Computed values

Calculations on a surface In atom (bonded to 3 P, and to N of the adsorbate; 0.4 Å below the adsorbate-free surface's top heavy atom) beside intact adsorbed pyridine on clean (110) surface of InP (coverage 0.68 per nm²) with HSE06 ΔSCF on r2SCAN+rVV10 geometries (remark: its lab check passed, but had no case like this; its calibration, in a metal, may not carry over) yield an In 3d5/2 core-level binding energy (CLBE, from the surface's pre-adsorption vacuum level, aligned to one measured peak) of 449.21 eV.